{"compound": "W3TaS7Se", "space_group": "Cm", "system": "neutral interstitial W (W(i)), 24-atom supercell", "method": "SG4", "remark": "doubtful: the average over energy may be far from the value at the Fermi level itself, and can even change the other way", "density of states within about 0.4 eV of the Fermi energy [states/eV per atom]": 0.204}